Computed values

1. germanium dangling bond with two Si back-bonds and one Ge back-bond near the SiO2/Si0.75Ge0.25(001) interface, Si0.75Ge0.25 relaxed, 0.9 angstroms inside the Si0.75Ge0.25 from interface 1: r2SCAN meta-GGA (remark: one site in one model; one charge is only metastable; a lower electronic state wasn't relaxed; the same calculation in HSE06 failed its lab check on Si and SiC) +1/0 CTL relative to the Si0.75Ge0.25 VBM -0.36 eV